Simulation summary

[r2SCAN+rVV10] ZnWO4 (space group P21/c), (001) surface, 5.1 Å film: EA = 4.4 eV
[GGA-PBEsol] CdSnGe2O6(001) (space group C2/c, no. 15), 5.3 Å thick film: EA = 4.0 eV
[HISS] BaPdO3(10-10) (space group P63mc, no. 186), 9.8 Å thick film: EA = 1.6 eV
[HSE] KHSe3 (space group P-1), (100) surface, 18.9 Å film: EA = 3.6 eV
[DFT-LDA] Sc2CrH6(111) (space group Fm-3m, no. 225), 3.7 Å thick film: EA = 2.7 eV
[HSE] copper aluminium ditelluride (CuAlTe2), neutral V_{Te} defect (site 1 of 2) in a sheet, 36 atoms per supercell: EA = 3.4 eV
[SCAN] Pb2SnS3 (space group Imm2), (100) surface, 8.3 Å film: EA = 3.4 eV
[PBEsol+D3(BJ)] LiSn3BiTe5, (11-20) film, about 9 Å thick (on the ordered crystal's own axes): EA = 3.9 eV